{"compound": "La-Pd-Au compound LaPd₂Au", "space_group": "P4/mmm", "system": "(201) facet", "method": "r2SCAN meta-GGA", "surface energy γ [J/m2]": 0.97}
{"compound": "ε-Ti2N", "space_group": "P42/mnm", "system": "(110) surface", "method": "r2SCAN meta-GGA", "surface energy γ [J/m2]": 2.52}
{"compound": "Fe-Pt compound Fe₄Pt", "space_group": "I4/m", "system": "(210) facet", "method": "r2SCAN meta-GGA", "surface energy γ [J/m2]": 2.37}
{"compound": "Ti2ON2", "space_group": "P1", "system": "(1-31) surface", "method": "r2SCAN meta-GGA", "surface energy γ [J/m2]": 1.24}
{"compound": "barium copper tin sulfide (BaCu₂SnS₄)", "space_group": "P3₁21", "system": "(10-13) facet", "method": "r2SCAN meta-GGA", "remark": "may be polar", "surface energy γ [J/m2]": 0.55}
{"compound": "La-Zn-Al compound La₂Zn₁₂Al₅", "space_group": "R-3m", "system": "(11-23) facet", "method": "r2SCAN meta-GGA", "surface energy γ [J/m2]": 1.01}
{"compound": "HfTi3", "space_group": "P6/mmm", "system": "(10-11) surface", "method": "r2SCAN+rVV10", "surface energy γ [J/m2]": 2.32}
{"compound": "nickel zinc germanide (Ni₁₅ZnGe₄)", "space_group": "P4/mmm", "system": "(102) facet", "method": "r2SCAN meta-GGA", "surface energy γ [J/m2]": 2.35}
{"compound": "tetragonal scheelite BiVO4", "space_group": "I41/a", "system": "(101) surface", "method": "r2SCAN meta-GGA", "surface energy γ [J/m2]": 0.42}
{"compound": "copper iron tin sulfide (Cu₂FeSn₃S₈)", "space_group": "R-3m", "system": "(11-20) facet, no spin", "method": "r2SCAN+rVV10", "surface energy γ [J/m2]": 0.76}
{"compound": "Tb2Ir2In", "space_group": "C2/c", "system": "(101) surface", "method": "r2SCAN meta-GGA", "surface energy γ [J/m2]": 1.16}
{"compound": "Ni-Ir compound NiIr₈", "space_group": "I4/mmm", "system": "(100) facet, no spin", "method": "r2SCAN meta-GGA", "surface energy γ [J/m2]": 2.86}
{"compound": "barium strontium tungsten oxide (Ba₂SrWO₆)", "space_group": "R-3", "system": "(0001) facet", "method": "r2SCAN meta-GGA", "surface energy γ [J/m2]": 1.03}
{"compound": "barium lead oxide (Ba₂PbO₄)", "space_group": "Pbam", "system": "(101) facet", "method": "r2SCAN meta-GGA", "surface energy γ [J/m2]": 0.46}
{"compound": "L10 MnGa", "space_group": "P4/mmm", "system": "(100) surface", "method": "r2SCAN meta-GGA", "surface energy γ [J/m2]": 1.51}
{"compound": "Tc-Mn-Ga compound Tc₃Mn₄Ga₂", "space_group": "P-1", "system": "(010) facet", "method": "r2SCAN meta-GGA", "surface energy γ [J/m2]": 1.90}
{"compound": "CuTi7(CO3)16", "space_group": "P-1", "system": "(001) surface", "method": "r2SCAN meta-GGA", "surface energy γ [J/m2]": 0.61}
{"compound": "Zr5GaSn3", "space_group": "P63/mcm", "system": "(10-10) surface", "method": "DFT (PBEsol)", "surface energy γ [J/m2]": 1.56}
{"compound": "Ge₄SiSe₆ (10-1)", "space_group": "Cc", "method": "r2SCAN+rVV10", "remark": "may be polar", "surface energy γ [J/m2]": 0.36}
{"compound": "titanium tantalum carbide (Ti₃Ta₂C₄)", "space_group": "C2/m", "system": "(31-2) facet", "method": "r2SCAN meta-GGA", "surface energy γ [J/m2]": 2.01}
{"compound": "RbIrS2", "space_group": "R-3m", "system": "(0001) surface", "method": "r2SCAN meta-GGA", "surface energy γ [J/m2]": 0.52}
{"compound": "Ag₂MgSiTe₄ (102)", "space_group": "I-4", "method": "r2SCAN meta-GGA", "surface energy γ [J/m2]": 0.36}
{"compound": "Fe-Sn compound Fe₅Sn", "space_group": "C2/m", "system": "(310) facet", "method": "r2SCAN meta-GGA", "surface energy γ [J/m2]": 1.85}
{"compound": "Ag₂GeTe₂S (201)", "space_group": "Cmc2₁", "method": "r2SCAN+rVV10", "remark": "perhaps lowered by a distortion", "surface energy γ [J/m2]": 0.34}